Simulation summary

1. amorphous InGaZnO4 generated with a cooling rate of 3 K/ps, Zn atom (bonded to 4 O; 3.51 Å from the defect) at interstitial H (charge +1; as a hydroxyl; nearest metals Zn at 2.4 Å, Zn at 2.5 Å, In at 2.6 Å, In at 2.8 Å and Ga at 3.3 Å): r²SCAN (remark: such values missed their lab check; a learned potential made the glass) ⁶⁷Zn quadrupolar coupling constant C_Q -18.0 MHz, ηQ 0.45